Benchmark for Dy2O3 (Ia-3)

Lattice constant a. Calculations give 10.64 Å with optB88-vdW, 10.61 Å with rev-vdW-DF2, 10.54 Å with PBEsol, 10.6 Å with r²SCAN, 10.61 Å with optB86b-vdW, 10.55 Å with SCAN, 10.51 Å with HSEsol, 10.58 Å with r2SCANh, 10.57 Å with vdW-DF-cx, 10.6 Å with PBE0, 10.67 Å with PBE, 10.85 Å with vdW-DF2, 10.45 Å with LDA and 10.6 Å with HSE06. In the lab it is 10.63 Å (D5_3 (bixbyite type)) and 10.667 Å (cubic C-type (bixbyite)).

Shear modulus. Calculations give 67 GPa with r2SCAN+rVV10, 68 GPa with LDA, 69 GPa with HSE06 and 68 GPa with r²SCAN. Experiment gives 65 GPa (ceramic, 298 K, extrapolated to zero porosity).

Poisson's ratio. Calculations give 0.31 with r²SCAN. Measurements give 0.313 (Mn2O3 type, polycrystal, 298 K, resonance).

Static dielectric constant. Calculations give 12.6 with PBE0 and 12.8 with r²SCAN. Experiment gives 12.1 (293 K, at 0.5 to 1.5 MHz) and 13.1 (cubic, bulk value).

Thermal expansion at 300 K. Calculations give 6.3 10⁻⁶/K with r²SCAN. Experiment gives 8.1 10⁻⁶/K (298 to 933 K, approximate, one value for several rare-earth oxides).